Calculated properties

Formula & Symmetry & Theory & Result \\
\hline
tetragonal Ni$_{12}$Pt$_3$Al intermetallic & P4/mmm & DFT-r2SCAN & ρλ product along the least favorable axis 14.2 ×10⁻¹⁶ Ω m²; spin polarization of the current 50 % \\
Tl2TbHoSe4 & P2/m & r2SCAN+rVV10 & hole effective mass perpendicular to the ab plane 0.16 m0; m$_h$* along b 0.44 m0; m*$_h$,a 0.44 m0 \\